GePb5 in I-4m2, at 1 GPa; LDA; volume: 33.7 Å³/atom
FeNiH4 in Cmmm; PBEsol; volume: 6.2 Å³/atom